At the optPBE-vdW level, the (110) surface of Hf4NbC2N3 in I4mm (9.0 Å film) shows an electronic density of states near the Fermi level (within about 0.2 eV) of 0.312 states/eV per atom.
At the DFT-PBEsol level, tetragonal CsNaSb (100) in #139 (5.5 Å thick film) shows an electronic density of states near the Fermi level (within about 0.2 eV) of 0.633 states/eV per atom.
At the r2SCAN+SOC level, tetragonal YAu2Ga2 (100) in #139 (6.0 Å thick film) shows an electronic density of states near the Fermi level (within about 0.2 eV) of 0.598 states/eV per atom.
According to DFT-r2SCAN, hexagonal Ta2BP (11-20) in #194 (5.0 Å thick film) has an electronic density of states near the Fermi level (within about 0.2 eV) of 0.414 states/eV per atom.
At the PBEsol+D3 level, tetragonal CuAl5 in #123 shows an electronic density of states near the Fermi level (within about 0.2 eV) of 0.369 states/eV per atom.
According to BEEF-vdW, the (10-10) surface of YSc2S3 in P-3m1 (12.9 Å film) has an electronic density of states near the Fermi level (within about 0.2 eV) of 0.585 states/eV per atom.
At the DFT-r2SCAN level, rhombohedral Ti2VMo2 (0001) in #166 (4.5 Å thick film) shows an electronic density of states near the Fermi level (within about 0.2 eV) of 1.005 states/eV per atom.
At the DFT-PBEsol level, trigonal V2W7 in #164 shows an electronic density of states near the Fermi level (within about 0.2 eV) of 0.386 states/eV per atom.